- a-Al2O3 (7.2 F/nm²), surface Al atom (bonded to F and 3 O; 1.6 Å below the adsorbate-free surface's top heavy atom) beside intact adsorbed EtSH, coverage = 0.90/nm2: r2SCAN ΔSCF on r2SCAN+rVV10 geometries (remark: its lab check passed, but had no case like this; one small patch, and a learned potential made the glass; the surface is metastable, as it has a lower form; a bond of the surface opens) core-level Al 2p3/2 binding-energy shift (relative to the substrate's own line) -0.10 eV, initial-state part of the Al 2p3/2 shift (relative to the substrate's own line) -0.53 eV, final-state (screening) part of the Al 2p3/2 shift (relative to the substrate's own line) 0.43 eV
- bare NiAl(110) surface, surface Al atom (bonded to 6 Ni and 4 Al, and to O of the adsorbate; 0.1 Å above the adsorbate-free surface's top heavy atom; one of 2 alike) beside adsorbed atomic O, coverage = 1.08/nm2: RPBE ΔSCF on r2SCAN+rVV10 geometries (remark: its lab check passed, but had no case like this) core-level Al 2p3/2 binding-energy shift (relative to the substrate's own line) 0.30 eV
- bare RuAl(110) surface, Al atom (bonded to 3 N, and to 2 Ru and Al of the surface) of intact adsorbed Al(NMe2)3, coverage = 1.00/nm2: RPBE ΔSCF on r2SCAN+rVV10 geometries (remark: its lab check passed, but had no case like this) core-level Al 2p3/2 binding-energy shift (relative to the substrate's own line) 1.63 eV